Calculated properties

Within DFT (PBEsol), the band of the O-H stretch of hydrogen-bonded OH bonded to Si (the higher in wavenumber of 2 such; one mode per cell) at the reacting site after the step O-Ru(EtCp)* + N2H4 → O-Ru(NHNH2)* + EtCpH (earlier: Ru(EtCp)(dmpd) binds at O-H and loses dmpd as Hdmpd; dmpd = 2,4-dimethylpentadienyl) on α-cristobalite SiO2(101) surface with 4.9 single silanol groups per nm² (simulation cell of 1.6 nm²) (remark: the product may have lower forms) is found to have a mean bond length ⟨r⟩ of the stretching bonds of 1.002 Å.